compound	space group	case	functional	largest lasting moment of a d shell in the paramagnet [μB]	largest instantaneous moment of a d shell [μB]
cubic Mn4N	Pm-3m	+3% (110) biaxial strain	PBEsol+DMFT	3.327	3.562
monoclinic FePt2Pd6	C2/m	under +4.5% shear between [001] and [010]	PBEsol+DMFT	3.040	3.141